r²SCAN predicts that Mn3FeIr6 (space group P4/mmm) has an enthalpy of formation of -0.30 eV/atom.
GGA-PBE predicts that Ce2Mn2Cu15 (space group R-3m) has an enthalpy of formation of -0.04 eV/atom.
r2SCAN+rVV10 predicts that BaRhN (space group P63/mmc) has an enthalpy of formation of -0.57 eV/atom.
r²SCAN gives NaCu4S4 (space group P-3m1) an enthalpy of formation of -0.48 eV/atom.